Computed values

formula, space group, system, method, remark, result
monoclinic AgIn17Ga11 intermetallic, "Cm, No. 8", -, DFT (r2SCAN), -, energy above hull 65 meV/atom
tetragonal Y5PtIn4 intermetallic, "P4/mmm, No. 123", -, DFT (r2SCAN), -, field gradient Vzz (Pt) 4.65 ×10²¹ V/m²; field gradient's asymmetry (Pt) 0.00
monoclinic PuSmN2Br, "P2_1/m, No. 11", -, DFT (r2SCAN), 4f levels left out, formation energy with spin-orbit coupling -1.783 eV/atom
monoclinic Bi2GeO5, "C2/c, No. 15", p-type conduction, HSE06 + spin-orbit coupling, "The holes are so heavy that they may hop rather than move in bands, which the calculation assumes", highest power factor over relaxation time (300 K) 12 ×10¹⁰ W/(m K² s); highest power factor over relaxation time (600 K) 14 ×10¹⁰ W/(m K² s); highest power factor over relaxation time (900 K) 15 ×10¹⁰ W/(m K² s)